First-principles data

| crystal | system | method | remark | result |
|---|---|---|---|---|
| amorphous InGaZnO4 (cooled at 3 K/ps) | H atom (neighbours Zn at 1.70 Å (which has 4 O), In at 1.82 Å (4 O); nearest O at 2.44 and 2.82 Å) at an O vacancy holding one H (charge 0; as H on metal; the missing O was bonded to 2 In, 1 Ga and 1 Zn; nearest metals In at 1.6 Å, Ga at 2.3 Å, Zn at 2.3 Å, In at 2.4 Å and Ga at 3.4 Å) | r2SCAN meta-GGA | a learned potential made the glass; it may ionize in a larger cell; this form is never the stable one in HSE06 | s-orbital spin population in the atom's PAW sphere 0.026 electrons |
| α-cristobalite SiO2(101) with 4.9 single silanols per nm² | reaction O-Mo(NtBu)2(NMe2)* + NH3 → O-Mo(NtBu)2(NH2)* + HNMe2 (co-reactant's ligand exchange; following O-H* + Mo(NtBu)2(NMe2)2 → O-Mo(NtBu)2(NMe2)* + HNMe2; the grafted Mo is bonded to one O of the surface), 1.63 nm² cell | HSE06-D3(BJ)//r²SCAN+rVV10 | r2SCAN+rVV10 missed its lab check on barriers; a higher saddle may lie on the way; a lower path may exist | activation barrier from the adsorbed state 1.22 eV; TS energy vs. separated reactants 0.55 eV; Ea,rev (from adsorbed products) 0.74 eV |
| SiFCH3* dissociation to SiCH3* + F* at the (110) surface of tungsten | - | harmonic transition-state theory on optB88-vdW//rev-vdW-DF2 | the same calculation in rev-vdW-DF2 missed its lab check on barriers | log10(kf/s⁻¹) at 200 °C 11.9; log10(kf/s⁻¹) at 300 °C 12.0; log10(kf/s⁻¹) at 400 °C 12.1; log10 kb (s⁻¹ per site, unit coverages) at 300 °C 7.3 |
| the reaction CH2CHCHCH* + O* → CHCHCHCH* + OH* on Ru(0001) | - | harmonic transition-state theory on rev-vdW-DF2 | this method missed its lab check on barriers | log10(kf/s⁻¹) at 200 °C, per site at unit coverages -2.2; log10(kf/s⁻¹) at 300 °C, per site at unit coverages 0.4; log10(kf/s⁻¹) at 400 °C, per site at unit coverages 2.3; log10 kb (s⁻¹ per site, unit coverages) at 300 °C 2.3 |
| hydroxylated monoclinic HfO2(-111), with 2.3 terminal OH and 2.3 bridging OH per nm² | Hf atom (in C6H18HfN3; bonded to 3 N, and to 2 O of the surface) of reacted Hf(NMe2)4 (split into C6H18HfN3 (on Hf and O) and C2H7N (with H from the slab, with no bond to the surface)), coverage 0.76 per nm² | PBEsol ΔSCF on r²SCAN+rVV10 geometries | not checked against measurements; other products may be lower; less sure for a transition metal in a compound | ΔBE(Hf 4f7/2) vs. Hf bound to 4 N in Hf(NMe2)4(g) 0.36 eV |
| pristine Mo(110) | C atom (bonded to 3 H and C; one of 3 alike) of intact adsorbed GaEt3, coverage 0.89 per nm² | RPBE ΔSCF on r²SCAN+rVV10 geometries | not checked against measurements; at best metastable, as a reacted form is lower | shift in carbon 1s binding energy from that of C bonded to 3 H and C in triethylgallium (TEG) vapor, once the pre-adsorption surface work function is added -1.19 eV |
| silicon (100) surface, initially bare with p(2×2) buckled dimers, with 8.5 × 10¹⁴ Br atoms/cm² adsorbed | 1.18 nm² cell | HSE06//r²SCAN+rVV10 | a rebuilt layer, which a real surface needn't reach; r2SCAN+rVV10 missed its lab check on level shifts | highest occupied state of the slab's upper half relative to the vacuum level -6.33 eV; lowest empty level of the top half of the slab, measured from vacuum -4.84 eV |
| loss of one H atom from adsorbed C2H2 to the Ni/Si-terminated NiSi(111) surface, leaving CHC* and H* | - | RPBE//rev-vdW-DF2 | - | reaction barrier measured from the adsorbed reactant 2.07 eV; energy of the activated complex relative to the reactant in the gas phase -0.17 eV |
| amorphous Si3N4 with 4.3 NH2 and 4.3 NH per nm² | C atom (bonded to 3 H and N; one of 8 alike) of intact adsorbed Ti(NMe2)4, coverage 0.86 per nm² | r²SCAN ΔSCF on r²SCAN+rVV10 geometries | not checked against measurements; one small patch, and a learned potential made the glass; the surface is metastable, as it has a lower form; partly dissociated, with a bond stretched by over 18%; a bond of the surface opens | C 1s photoemission binding-energy shift ΔEb from the C site bonded to 3 H and N in an isolated TDMAT molecule -0.88 eV; initial-state part of the C 1s shift (relative to C bonded to 3 H and N in gaseous Ti(NMe2)4) 0.13 eV; final-state (screening) part of the C 1s shift (relative to C bonded to 3 H and N in gaseous Ti(NMe2)4) -1.01 eV |